Calculated properties

PtAg3 (#221), +2% uniaxial strain along [111]
functional: HSE06 hybrid DFT
calculated band gap: 0.00 eV

La3SnO (#221)
functional: r2SCAN meta-GGA
density of states within about 0.2 eV of the Fermi level: 0.933 states/eV per atom

MgNi2Cu3 (#191)
functional: HSE12s
bulk modulus: 112 GPa

VNi6Bi (#123), -3% biaxial strain in the (001) plane, other dimensions held
functional: rSCAN
remark: doubtful: the average over energy may be far from the value at the Fermi level itself, and can even change the other way
density of states within about 0.2 eV of the Fermi level: 0.697 states/eV per atom